Computed values

The recoil ejection of H2O from the surface of amorphous HfO2 with 6.7 OH per nm², then modified (added HF: 6.7 per nm²) (E_recoil = 1.017 eV applied to H2O as a whole along the outward surface normal, no covalent bond to the surface, H outermost, 1.19 nm² surface cell, 0 K, one trajectory) was studied in r2SCAN molecular dynamics (remark: may be off, as the trajectory didn't conserve energy well; a learned potential made the glass), where its kinetic energy of the H2O along the normal (at 16.3 fs) equals 0.83 eV, its kinetic energy of the H2O along the normal (at 34.3 fs) equals 0.58 eV, its kinetic energy of the H2O along the normal (at 56.8 fs) equals 0.40 eV, its kinetic energy of the H2O along the normal (at 82.3 fs) equals 0.30 eV and its kinetic energy of the H2O along the normal (at 112.3 fs) equals 0.24 eV.
The recoil ejection of H2O from the surface of bare amorphous InGaZnO4 plus 7.7 HF/nm² (single trajectory, recoil energy 1.765 eV, whole H2O group kicked along the outward surface normal, 1 O–Zn bond to the surface, group's O atom 0.65 Å below the topmost atom, 1.16 nm² cell, 0 K) was studied in r2SCAN molecular dynamics (remark: may be off, as the trajectory didn't conserve energy well; a learned potential made the glass), where its kinetic energy of the H2O along the normal (at 13.3 fs) equals 1.33 eV, its kinetic energy of the H2O along the normal (at 26.8 fs) equals 0.93 eV, its kinetic energy of the H2O along the normal (at 44.8 fs) equals 0.68 eV, its kinetic energy of the H2O along the normal (at 64.3 fs) equals 0.54 eV, its kinetic energy of the H2O along the normal (at 85.3 fs) equals 0.46 eV and its kinetic energy of the H2O along the normal (at 109.3 fs) equals 0.40 eV.